Simulation summary

Crystal & Space group & Functional & Result \\
\hline
ZnCd$_{3}$Te$_{2}$S$_{2}$ & Pmm2 & PBEsol & directionally averaged hole effective mass (harmonic mean) 0.166 m0; arithmetic mean of the Voigt and Reuss shear moduli 17.30 GPa; aggregate Young's modulus Y (VRH) 46.72 GPa; maximum zone-centre vibrational frequency of the computational cell 276.5 cm-1; ΔE$_{mix}$ vs. Pmm2 Cd$_{3}$ZnS$_{4}$ and Pmm2 Cd$_{3}$ZnTe$_{4}$ 39.26 meV atom⁻¹; Poisson's ratio (Voigt–Reuss–Hill average) 0.351 \\
Ba$_{4}$H$_{4}$AtCl$_{3}$ & I4mm & SCAN+rVV10 & directionally averaged hole effective mass (harmonic mean) 0.998 m0; ΔE$_{mix}$ vs. P4/nmm BaHAt and P4/nmm BaHCl 46.03 meV atom⁻¹ \\
TlNa$_{2}$KCl$_{4}$ & P2/m & SCAN & directionally averaged hole effective mass (harmonic mean) 1.465 m0 \\
Pb3CdTe4 & C2/m & r2SCAN & directionally averaged hole effective mass (harmonic mean) 0.165 m0 \\